Calculated properties

Q: What does r2SCAN meta-GGA give for Cd$_2$SnSiP$_4$ in I$\bar{4}$?
A: The density is 4.41 g/cm³ and the energy above competing phases is 4 meV/atom.

Q: What does Boltzmann equation in PET-MAD, on a structure that the potential relaxed and DFT didn't give for Na$_2$Se$_2$O$_7$ in P$\bar{1}$ (temperature: 300)?
A: The mean lattice thermal conductivity at 300 K by the Boltzmann equation in a learned potential is 0.98 W/(m K), the lattice thermal conductivity in its best direction at 300 K by the Boltzmann equation in a learned potential is 1.14 W/(m K), the lattice thermal conductivity in its worst direction at 300 K by the Boltzmann equation in a learned potential is 0.76 W/(m K), the ratio of the best direction's lattice thermal conductivity to the worst's at 300 K by the Boltzmann equation in a learned potential is 1.50, the mean lattice thermal conductivity with one isotope of each element at 300 K by the Boltzmann equation in a learned potential is 0.98 W/(m K) and the mean width of the phonons, as a share of their frequency, at 300 K by the Boltzmann equation in a learned potential is 6.90 %.

Task: estimate the r2SCAN meta-GGA result for NaInW2O8 in P2/c.
Answer: shear modulus 46 GPa and Young's modulus 118 GPa

Task: estimate the AMSET without the carriers' screening of phonons (r2SCAN's bands fitted to HSE06's, with spin-orbit coupling) result for wurtzite MgSe in P63mc.
Answer: mobility of electrons at 600 K by AMSET 61 cm²/(V s), peak power factor with electrons at 600 K by AMSET 3.0 μW/(cm K²), Seebeck coefficient with 10¹⁹ electrons per cm³ at 600 K by AMSET -194 μV/K, peak figure of merit with electrons at 600 K for an assumed lattice 0.15, mobility of electrons at 600 K by AMSET along the second-best axis 60 cm²/(V s) and rate at which polar phonons scatter electrons in the pure crystal at 600 K 122.3 per ps

Task: estimate the HSE06 hybrid DFT result for MgCd$_2$O$_3$ in Cmcm.
Answer: calculated band gap 1.69 eV

Q: What does HSE06 hybrid DFT give for Rb3ScV2O8 in P-3m1?
A: The calculated least direct gap is 4.83 eV.

Task: estimate the r2SCAN+DMFT at 600 K with a fixed double counting, paramagnetic, with an assumed rate for phonons result for Mn$_5$Ga$_6$ in C2/m.
Answer: resistivity at 600 K by DMFT 192 μΩ cm and Seebeck coefficient at 600 K by DMFT -1.8 μV/K

Q: What does r2SCAN+U give for Fe$_3$V(PO$_4$)$_4$ in Pm?
A: The net magnetic moment is 0.00 μB/atom.

Q: What does HSE06 with spin-orbit coupling where it matters, over all directions give for AgZnGaTe$_3$ in Cm?
A: The mean electron effective mass is 0.11 m_e.

Task: estimate the HSE06 hybrid DFT result for hexagonal zinc selenide.
Answer: calculated band gap 2.38 eV
In experiments on it, the band gap is 2.8 eV (wurtzite).

Task: estimate the the Boltzmann equation for a metal (r2SCAN, scaled by Ziman's formula, with PBEsol's spin-orbit correction) result for NaPtGe$_3$ in I4mm.
Answer: phonon-limited resistivity at 77 K by Ziman's formula 9.59 μΩ cm

Q: What does r2SCANh give for cubic indium phosphide in F$\bar{4}$3m?
A: The electronic permittivity is 9.08, the lowest optical vibration at Γ is 300 cm⁻¹ and the highest vibration at Γ, with the longitudinal shift is 345 cm⁻¹.
In the lab, it shows an electronic permittivity of 9.66 (zincblende, 300 K).

Task: estimate the r2SCAN with independent particles and G0W0's gap result for Mg$_3$Te$_2$Se in R$\bar{3}$m.
Answer: limiting solar efficiency of a film 100 nm thick 0.9 %

Q: What does r2SCAN meta-GGA give for the (21$\bar{1}$) face of Gd$_2$ZrO$_5$ in P2$_1$/c?
A: The ionization energy is 6.09 eV.

Q: What does r2SCAN with independent particles and HSE06's gap, at long wavelengths give for GaAlSb2 in R3m?
A: The long-wave birefringence by independent particles is 0.022 and the long-wave refractive index by independent particles is 3.42.

Q: What does HSE06 with independent particles, at long wavelengths give for cobalt manganite in I4$_1$/amd?
A: The long-wave birefringence by independent particles on HSE06's bands is 0.274 and the long-wave refractive index by independent particles on HSE06's bands is 2.09.